DFT results

[r2SCAN] beta-Si3N4, Si self-interstitial, total magnetic moment 1 μB for q = +3 and 0 μB for q = +2, metastable configuration at q = +2 (remark: one charge would lose its carrier to a band; such energies were too low in their lab check): vertical emission energy if radiative (electron capture at charge +3) = 4.02 eV, vertical photoionization energy (hole release from charge +3) = 0.97 eV
[HSE06] monoclinic HfO2 in P21/c, Pd on Hf's site, net spin 1 μB at charge -3 and 0 μB at charge -4 (remark: it has rearranged away from the named sites; a lower electronic state was found; the host also self-traps holes; such energies were too low in their lab check): vertical emission energy if radiative (hole capture at charge -4) = 2.89 eV
[r2SCAN] quartz (SiO2) in #154, Te substitutional on O, N↑ − N↓ equivalent to 1 μB at q = +1 and 0 μB at q = 0 (remark: such energies were too low in their lab check): vertical emission energy if radiative (electron capture at charge +1) = 3.62 eV, vertical photoionization energy (electron release from charge 0) = 5.44 eV, vertical emission energy if radiative (hole capture at charge 0) = 1.17 eV, vertical photoionization energy (hole release from charge +1) = 2.99 eV
[DD-r2SCAN] 4H-SiC, interstitial H, total magnetic moment 1 μB for q = 0 and 0 μB for q = -1, metastable configuration at q = -1 (remark: one charge is never the lowest (negative U); such values missed their lab check): vertical emission energy if radiative (electron capture at charge 0) = 1.42 eV, vertical photoionization energy (electron release from charge -1) = 2.80 eV, vertical emission energy if radiative (hole capture at charge -1) = 0.71 eV, vertical photoionization energy (hole release from charge 0) = 2.08 eV
[r2SCAN] diamond cubic Si in Fd-3m, interstitial Mn, net spin 4 μB at charge +1 and 3 μB at charge 0 (remark: such energies were too low in their lab check): vertical emission energy if radiative (electron capture at charge +1) = 0.23 eV, vertical photoionization energy (electron release from charge 0) = 0.38 eV, vertical emission energy if radiative (hole capture at charge 0) = 0.39 eV, vertical photoionization energy (hole release from charge +1) = 0.54 eV
[DD-r2SCAN] beta-Ga2O3, C substitutional on O, 3-fold Ga-coordinated O site, mean distance 1.87 Å, total magnetic moment 0 μB for q = 0 and 1 μB for q = -1 (remark: the host also self-traps holes; such values missed their lab check): vertical emission energy if radiative (hole capture at charge -1) = 2.55 eV